- tetragonal IrO2 (P42/mnm, no. 136): r2SCAN real dielectric function ε1(633 nm) 0.37, absorptive part ε2 of the complex permittivity for 633 nm light 3.2
- CsNa2Bi (Pmmn): r²SCAN+rVV10 cell volume per atom 39.8 A^3/atom
- monoclinic Zn2BaK2Se4 (C2/m, no. 12): r²SCAN+rVV10 conduction-band density-of-states effective mass 0.27 m_0, effective density of states in the conduction band at 300 K 3.6e+18 cm⁻³, ΔE to next CB 0.44 eV, hole effective mass mp* 0.96 m_0, effective hole mass for density of states calculations 1.9 m_0, effective density of states for holes at T = 300 K 6.5e+19 cm⁻³
- tetragonal Zn8Rh4Sc (I4/mmm, no. 139): r2SCAN plasma energy ħω_p 4.74 eV, √⟨v_F²⟩ 6.29 ×10⁵ m/s, ρλ 14.7 ×10⁻¹⁶ Ω m², smallest principal plasma frequency 3.59 eV, max. plasma freq. 5.22 eV, ρ × λ (best axis) 12.3 ×10⁻¹⁶ Ω m²
- Li5PuSe4 (Immm): r2SCAN effective mass of electrons 8.20 m_0
- monoclinic Ru3Sr2O8 (C2/m, no. 12): r2SCAN bulk modulus K 127 GPa
- Rb3Ca2UTe6 (C2/m): r²SCAN+rVV10 cell volume per atom 37.7 A^3/atom
- orthorhombic BeK2Te2 (Ibam, no. 72): r²SCAN+rVV10 elastic constant C11 38.3 GPa, elastic constant C12 12.6 GPa, elastic constant C13 11.6 GPa, elastic constant C22 46.6 GPa, elastic constant C23 6.0 GPa, elastic constant C33 58.1 GPa